When a neutral vacancy on the Mo sublattice (V_Mo) in Nb₂W₃MoC₆ (niobium tungsten molybdenum carbide) in Pmm2 (48-atom cell) is calculated with DFT (r2SCAN), the average nearest-neighbor outward relaxation at the defect site is 0.144 Å and the maximum atomic displacement in the host lattice is 0.168 Å. When a neutral Pt vacancy (site 1 of 2) in Ca8Pt5Au in I-4 (28-atom cell) is calculated with DFT (r2SCAN), the average nearest-neighbor outward relaxation at the defect site is 0.085 Å and the maximum atomic displacement in the host lattice is 0.155 Å. We ran DFT (r2SCAN) on a neutral vacancy on the Hf sublattice (V_Hf) in Hf-Cr-Mn compound Hf₂Cr₃Mn in R3̄m (24-atom cell) and found that its average nearest-neighbor outward relaxation at the defect site is -0.021 Å and its maximum atomic displacement in the host lattice is 0.132 Å. When a neutral vacancy on the Br sublattice (V_Br) in Sb₄O₅Br₂ in P2₁/c (44-atom cell) is calculated with DFT (r2SCAN), the average nearest-neighbor outward relaxation at the defect site is -0.535 Å and the maximum atomic displacement in the host lattice is 0.558 Å. When a neutral vacancy on the H sublattice (V_H) in AgF₂H in R3̄m (32-atom cell) is calculated with DFT (r2SCAN), the average nearest-neighbor outward relaxation at the defect site is 0.478 Å and the maximum atomic displacement in the host lattice is 0.478 Å. When a neutral vacancy on the Al sublattice (V_Al) (site 4 of 5) in Sr-Ga-Al compound Sr₂GaAl₇ in P4̄m2 (40-atom cell) is calculated with DFT (r2SCAN), the average nearest-neighbor outward relaxation at the defect site is -0.149 Å and the maximum atomic displacement in the host lattice is 0.158 Å. When neutral antisite Rh on the Cu sublattice (Rh_Cu) (site 3 of 3) in Rh-Cu compound Rh₃Cu₅ in R3̄m (32-atom cell) is calculated with DFT (r2SCAN), the average nearest-neighbor outward relaxation at the defect site is 0.018 Å and the maximum atomic displacement in the host lattice is 0.029 Å. We ran DFT (r2SCAN) on a neutral vacancy on the Pd sublattice (V_Pd) in Ba-Pd-Ga compound BaPd₂Ga in Pmmn (32-atom cell) and found that its average nearest-neighbor outward relaxation at the defect site is -0.039 Å and its maximum atomic displacement in the host lattice is 0.135 Å. We ran DFT (r2SCAN) on a neutral vacancy on the Pt sublattice (V_Pt) in Ti₃Pt₄Si₄ (titanium platinum silicide) in C2/m (33-atom cell) and found that its average nearest-neighbor outward relaxation at the defect site is -0.143 Å and its maximum atomic displacement in the host lattice is 0.236 Å. We ran r²SCAN+rVV10 on a neutral vacancy on the Mo sublattice (V_Mo) (site 3 of 3) in TaMo₃S₇Te in P3m1 (36-atom cell) and found that its average nearest-neighbor outward relaxation at the defect site is 0.169 Å and its maximum atomic displacement in the host lattice is 0.420 Å. When a neutral As vacancy (site 2 of 2) in CdAs2 in Pna21 (24-atom cell) is calculated with DFT (r2SCAN), the average nearest-neighbor outward relaxation at the defect site is -0.066 Å and the maximum atomic displacement in the host lattice is 0.467 Å. We ran DFT (r2SCAN) on a neutral Rh vacancy in Y5Rh2Pt in Fmmm (32-atom cell) and found that its average nearest-neighbor outward relaxation at the defect site is -0.006 Å and its maximum atomic displacement in the host lattice is 0.318 Å.